Computed values

At the level of a mean-field microkinetic model on rev-vdW-DF2 (worse than guessing on published processes), thermal ALD of Cu on Cu(111) from Cu(hfac)2, then N2H4 (doses: 10 Pa for 2 s then 100 Pa for 10 s, with 5 s purges, hfac: hexafluoroacetylacetonate) (remark: this model missed its lab check; the precursor already loosens a ligand as it lands; the model has no sink for the precursor's carbon, so any that stays limits growth; self-limited growth, with solid C favoured) shows a net number of Cu atoms deposited per unit area per cycle at 400 °C of 1.2 atoms/nm². According to r2SCAN molecular dynamics, the recoil ejection of S from the surface of m-HfO2(-111), bare before treatment, with S on O sites at 0.8 nm⁻² (kick along the outward normal to the S atom, which has 3 S-Hf bonds to the surface and is outermost, 1.31 nm² cell at 0 K) (remark: not checked against measurements; from the kinematics of one elastic head-on hit from behind, so not a sputtering threshold) has a binary-collision lower limit on the He ion energy needed for the threshold recoil of 21.5 eV, a binary-collision lower limit on the Ne ion energy needed for the threshold recoil of 8.93 eV, a binary-collision lower limit on the Ar ion energy needed for the threshold recoil of 8.57 eV, a binary-collision lower limit on the Kr ion energy needed for the threshold recoil of 10.6 eV, a binary-collision lower limit on the Xe ion energy needed for the threshold recoil of 13.4 eV and a knock-on threshold (incident electron energy) of 112 keV. At the rev-vdW-DF2//r2SCAN+rVV10 level, the etch step (*O)SnF3 + H2O(g) → *OH + SnF3(OH)(g) (H2O breaking the last Sn-O back bond; once the site has reacted with 2 HF; Sn in place of the reacting Si atom; the site also has a dative bond to *OH) on (101)-oriented α-cristobalite SiO2 with 4.9 single surface silanol groups per square nanometer (1.63 nm² cell) (remark: not checked against measurements; a better way to the gas may need less; other bonds change too) shows an E_des of the gaseous product of 1.55 eV. At the HSE06 level, a fluorine atom occupying an oxygen lattice site next to a titanium atom occupying a zirconium lattice site (F_O–Ti_Zr) in monoclinic O2Zr (P21/c) (charge 0, spin 1/2, on the O site with 3 Zr at a mean 2.09 Å, about C1 symmetry, nucleus: F with 1 Ti at 2.14 Å and 2 Zr at 2.18 to 2.28 Å, part of the defect, 2.14 Å from the atom with the most spin) shows a local spin population from Voronoi analysis of 0.014 electrons and an integrated p spin density inside the atomic PAW sphere of 0.001 electrons. According to r2SCAN+rVV10//rev-vdW-DF2, the formation of HCO* and OH* from HCOOH* on ruthenium (10-15) precovered with C2H5 at an areal density of 5.9 × 10¹⁴ cm⁻² (1.35 nm² cell) (remark: the same calculation in rev-vdW-DF2 missed its lab check on clean surfaces' barriers; the layer has a lower arrangement that the search missed; the barrier may be too high, as the path starts above the reactants' lowest state; the layer rearranges into a higher form than its reference, and a lower one may exist; the search may have missed a lower arrangement of the layer) has a ΔEa,app (covered − clean), with gas-phase reference states of 1.11 eV. At the LDA + Kubo-Greenwood on PBEsol geometries level, a random distribution of Co on the Al sublattice of cubic AlCo (Pm-3m) (2.8 per 100 lattice sites, or 6% of the Al sites, begun with parallel moments, atoms at rest, averaged over directions, two spin channels in parallel) (remark: the extrapolation to zero broadening is over 20% unsure; spin mixing could raise it) shows a residual electrical resistivity of 76.1 micro-ohm cm and a residual resistivity per unit defect concentration of 27 μΩ cm per % of sites. At the HISS level, Mo on Al's site in α-Al2O3 (R-3c) (net spin 0 μB at charge +3 and 1 μB at charge +2) (remark: the carrier changes its orbital on the way; such barriers missed their lab check, and real ones can be far lower) shows a classical hole capture barrier at charge +2 from the configuration coordinate diagram of 0.03 eV and a ΔEb for h⁺ capture (Marcus), initial charge state +2 of 0.03 eV. At the r2SCAN+rVV10//rev-vdW-DF2 level, CN* on Al/Ru-terminated RuAl(110) (1.01 nm² cell) (remark: not checked against measurements; lies above a mixture of thinner and denser layers in rev-vdW-DF2; the slab's lower magnetic state isn't used) shows an average formation energy ΔE_form per adsorbed species at 8.9 adsorbates/nm², with gaseous CH4, NH3 and H2 as references of 2.40 eV. At the r²SCAN level, an O atom (bonded to 1 In and 2 Ga; 3.33 Å from the defect) at an O vacancy holding one H (charge +1; as H on metal; the missing O was bonded to 1 In and 2 Ga; nearest metals Ga at 1.7 Å, In at 2.2 Å, Ga at 2.8 Å, Ga at 3.0 Å and Ga at 3.3 Å) in In-Ga-O in the amorphous phase (In:Ga at. ratio 1:5) (remark: not checked against measurements; a learned potential made the glass; includes a lasting rearrangement of the glass; without the cell's charged background, about 0.2 eV higher per unit of positive charge; with the core hole its sign may differ) shows an O 1s binding energy shift in the initial-state approximation, relative to the O mean in the pristine film of 0.40 eV and an initial-state chemical shift of the O 1s XPS binding energy from the same atom's defect-free value of 0.20 eV. At the r2SCAN+rVV10 level, 2L WSSe (SeWS–SWSe, AbA BcB stacking) (at +2% biaxial strain, sites lettered from the bottom, anions in capitals) (remark: not checked against measurements) shows a computed energy band gap of 0.80 eV. According to optB88-vdW//rev-vdW-DF2, the reaction Ir(EtCp)(chd)* + H* → Ir(chd)* + EtCpH* on Ir(211) precovered with 5.5 H per nm² (1.82 nm² cell, EtCpH: 1-ethylcyclopentadiene, chd: 1,3-cyclohexadiene) (remark: the same calculation in rev-vdW-DF2 missed its lab check on clean surfaces' barriers; the clean surface's cell may differ in width; the clean surface's value is doubtful) has a ΔEa,app (covered − clean), with gas-phase reference states of 1.20 eV. According to r²SCAN, the Mg-O pair (Mg on Mo's site and interstitial O) in Mo (Im-3m) (108-site supercell, 2.20 Å apart, sharing 4 host neighbours, O beside 5 Mo) has a closest O-Mo contact of 1.94 angstrom. At the r2SCAN+rVV10 on rev-vdW-DF2 geometries level, an ordered monolayer of the carboxylic acid C7H6O2 (R-COOH → RCOO* + H*, R = phenyl, H* on a surface anion) on clean rutile TiO2 (110) surface (remark: not checked against measurements; sensitive to the slab's thickness; a small difference, which magnifies errors; at one density or more, not every molecule is bonded to the surface; at one density or more, protons moved, so the layer isn't quite the equation's product) shows a reaction energy per additional molecule as coverage goes from 3.49 to 5.23 nm⁻² (negative if favourable) of -1.3 eV. According to r2SCAN+rVV10, an N atom (bonded to 2 C, and to In of the surface) of intact adsorbed pyridine on bare bixbyite In2O3(111) (coverage 0.56 per nm²) has a minimum N–C bond length of 1.34 angstrom, a d_max(N–C) of 1.35 angstrom, a r(N_ads–In_surf) of 2.41 angstrom and a z − z(top heavy atom of the adsorbate-free surface) of 1.0 angstrom. At the LAK on r2SCAN geometries level, an O atom (bonded to 1 In and 3 Zn; 3.82 Å from the defect) at interstitial H (charge +1; as a hydroxyl; nearest metals In at 2.5 Å, Ga at 2.5 Å, Zn at 2.9 Å, In at 2.9 Å and In at 3.1 Å) in non-crystalline In–Ga–Zn oxide with [In]:[Ga]:[Zn] = 5:1:3 (remark: such values missed their lab check; a learned potential made the glass; includes a lasting rearrangement of the glass) shows a ¹⁷O NMR quadrupolar coupling parameter C_Q of 3.32 MHz. According to RPBE, Si dangling bond with two N and one O back bonds near the Si(001)/Si4O5N2 interface (1.9 Å into the amorphous Si4O5N2 from interface 1, total charge 0, reaction: Si-H + H2S → Si-SH + H2) (remark: one path at one site in one model; an end point may not be fully relaxed; the products have a lower arrangement; not checked against measurements) has a relative energy of the final state (zero = neutral passivated site alone + H2S gas) of 0.86 eV. At the TASK level, a regular Si-Si bond with an added N atom near the SiO2/Si0.5Ge0.5(001) interface, Si0.5Ge0.5 strained to Si (1.6 Å into the Si0.5Ge0.5 from interface 1) (remark: one site in one model; the defect moves or rebonds away from this site; its rebonding leaves an atom further out short of a bond; the same calculation in HSE06 missed its lab check) shows a thermodynamic charge-state transition energy (+1/-1) from the valence band top of Si0.5Ge0.5 of 0.20 eV. At the r²SCAN level, a silver atom occupying an aluminum lattice site (Ag_Al) in monoclinic Al3N4Y (Cm) (an ordered alloy, on the 2a site with 4 N neighbours at a mean 1.96 Å) (remark: the spin is unsure) shows an unpaired electron count at charge +4 of 0.0, an unpaired electron count at charge +3 of 1, an unpaired electron count at charge 0 of 2, an unpaired electron count at charge -1 of 1, an unpaired electron count at charge -2 of 0.0 and an on-site magnetic moment of Ag in the +3 charge state, integrated over the PAW sphere of 0.01 Bohr magnetons. At the RPBE-D3//r2SCAN+rVV10 level, Zr(NMe2)4 adsorbed on GaN(0001), with NH2 on three in four of the top Ga atoms and NH3 on the rest (coverage 0.95 per nm², intact) (remark: not checked against measurements; the slab has an unscreened polarization field) shows an adsorbate binding energy Eb (more negative = stronger binding) of -0.75 eV. At the PBEsol on HSE06 geometries level, Ti on Al's site in wurtzite AlN (P63mc) (charge -1, spin 1, about C3v symmetry, nucleus: Ti with 4 N at 2.07 to 2.22 Å, part of the defect and with the most spin) (remark: transition-metal guests' couplings missed their lab check; the orbital term is left out, and may be large) shows a dipolar hyperfine constant T for ⁴⁷Ti (A∥ = a_iso + 2T) of -4.48 MHz. At the LAK on r2SCAN geometries level, an O atom (bonded to 3 In and 1 Ga; to 2 In and 1 Ga without the defect; 3.97 Å from the defect) at an O vacancy (charge +2; the missing O was bonded to 1 In and 2 Ga; nearest metals In at 1.9 Å, Ga at 2.2 Å, Ga at 2.7 Å, Ga at 3.4 Å and Ga at 3.5 Å) in non-crystalline In–Ga–Zn oxide with [In]:[Ga]:[Zn] = 3:2:1 (remark: such values missed their lab check; a learned potential made the glass; includes a lasting rearrangement of the glass) shows a ¹⁷O NMR quadrupolar coupling parameter C_Q of 1.64 MHz. At the r2SCAN ΔSCF level, a Ga atom (with a share of the trapped electrons; neighbours O at 1.87, 1.94 and 1.95 Å; nearest metal Zn at 2.33 Å; 5.92 Å from the defect) at interstitial H (charge -1; as a hydroxyl; nearest metals Zn at 2.3 Å, Ga at 2.4 Å, Zn at 2.9 Å, Ga at 2.9 Å and Ga at 3.1 Å) in Ga-Zn-O in the amorphous phase (Ga:Zn at. ratio 2:1) (remark: not checked against measurements; a learned potential made the glass; metals trap two of the electrons; includes a lasting rearrangement of the glass; without the cell's charged background, about 0.2 eV higher per unit of positive charge) shows a Ga 2p XPS binding energy shift vs. the mean over Ga atoms in the defect-free film of -0.99 eV. According to r2SCAN+rVV10 + transition-state theory with a kT/h prefactor, a near-interface Si-O bond in HfO2/SiO2 on Si0.75Ge0.25(001) strained to the Si lattice (1.7 Å into the amorphous SiO2 from interface 1, the upper (001) face of Si0.75Ge0.25 against SiO2, total charge 0, reaction: among the atoms of Si-O + H2O, a step that breaks Hf-O and O-H and forms O-H and Si-O) (remark: one path at one site in one model; a more direct path may be much lower; an end point may not be fully relaxed; not checked against measurements) has a log10(k_forward [s⁻¹]), ZPE included, at 125 °C of -24.1, a log10(k_forward [s⁻¹]), ZPE included, at 400 °C of -8.8, a log10(k_rev/s⁻¹) with zero-point energy correction at 125 °C of 5.7 and a log10(k_rev/s⁻¹) with zero-point energy correction at 400 °C of 8.9. According to RPBE ΔSCF on r2SCAN+rVV10 geometries, a B atom (in BH2; bonded to 2 H, and to N and Ti of the surface) of the adsorbed product of the step BH3 → BH2* + H* on bare TiN(100) surface (coverage 0.86 per nm²) (remark: not checked against measurements; the product may have lower forms) has a XPS chemical shift of B 1s vs. B bonded to 3 H in BH3(g) (adsorbate-free surface work function added) of -6.37 eV. According to HSE06 (partly with r2SCAN force constants) + T-matrix, Ru on Si's site in diamond cubic Si (Fd-3m) (neutral) (remark: not checked against measurements; from a small supercell, whose images affect the defect strongly) has a lowest phonon scattering resonance frequency (sharp or broad) from phase-shift analysis of 2.8 THz. At the HSE06 ΔSCF on r2SCAN geometries level, an O atom (neighbours Ga at 1.89 Å (which has 4 O), Ga at 1.89 Å (3 O), In at 2.18 Å (5 O); 2.8 Å from the defect) at interstitial H (charge -1; as H on metal; nearest metals Ga at 1.6 Å, Ga at 2.2 Å, Ga at 2.6 Å, In at 2.8 Å and Ga at 3.1 Å) in amorphous In-Ga oxide (In:Ga = 1:2) (remark: not checked against measurements; a learned potential made the glass; usually not the lowest form at this charge; without the cell's charged background, about 0.2 eV higher per unit of positive charge) shows an O 1s XPS binding energy shift vs. the mean over O atoms in the defect-free film of -0.15 eV. At the rev-vdW-DF2 with spin-orbit coupling level, a bilayer of α-In2Se3-type In2S3 (fourfold side down) on α-In2Se3-type In2S3 (fourfold side up) in AcBbA BcCaB stacking (under a vertical pressure of 1 GPa, sites lettered from the bottom, anions in capitals) (remark: not checked against measurements; a layer's own planes slip at some shifts, so it may keep its form only by symmetry) shows an average electrostatic potential at the top-layer atoms relative to the bottom-layer atoms of 12.9 mV. According to rev-vdW-DF2, the reaction Zr(CH3O)(MeCp)2(CH3)* + H* → Zr(MeCp)2(CH3)* + CH3OH* on Si-terminated ZrSi2(021) (axes c < a < b) (remark: this method puts whole depositions too far uphill) has a ΔE_rxn (species adsorbed separately) of 0.90 eV. At the PBEsol at r2SCAN's lattice level, a nitrogen atom occupying an oxygen lattice site next to a nitrogen atom occupying an oxygen lattice site (N_O–N_O) in hexagonal La2O3 (P-3m1) (charge +4, at a 4-fold site of O, Ci but nearly C2h symmetry, local vibrational mode: the only one, mainly a stretch of N-N) (remark: its lab check passed, but had no case like this) shows a harmonic vibrational frequency of 2171 cm^-1. According to PBEsol on HSE06 geometries, an aluminum atom occupying a gallium lattice site next to a beryllium atom occupying a gallium lattice site (Al_Ga–Be_Ga) in monoclinic Ga2O3 (charge +1, spin 1, on the Ga site with 4 O at a mean 1.84 Å and the Ga site with 6 O at a mean 2.00 Å, about C1 symmetry, nucleus: Ga with 6 O at 1.92 to 2.16 Å, 2.16 Å from the atom with the most spin) (remark: the isotropic part lacks core polarization) has an A_iso(⁶⁹Ga) of -23.8 MHz and a b(⁶⁹Ga) (axial hf term, A∥ = a + 2b) of -0.38 MHz. According to G0W0@ωB97X-D3(BJ)//ωB97X-D3(BJ), gaseous ZnEt(NiPr2) (name: (diisopropylamido)(ethyl)zinc) (remark: not checked against measurements) has a binding energy of occupied level 2, counted from the highest, with levels of like energy grouped of 9.4 eV, a binding energy of occupied level 3, counted from the highest, with levels of like energy grouped of 10.9 eV, a binding energy of occupied level 4, counted from the highest, with levels of like energy grouped of 11.6 eV, a binding energy of occupied level 5, counted from the highest, with levels of like energy grouped of 12.1 eV, a binding energy of occupied level 6, counted from the highest, with levels of like energy grouped of 12.4 eV and a binding energy of occupied level 7, counted from the highest, with levels of like energy grouped of 12.5 eV. According to RPBE, orthorhombic Al3Ni (Pnma) (cementite-type structure, axes c < a < b) has a lattice constant a of 6.663 angstrom, a cell parameter along the b axis of 7.445 angstrom and a unit cell dimension c of 4.846 angstrom. As measured, it has a = 6.61 Å (ε, oP16, on the paper's own axes).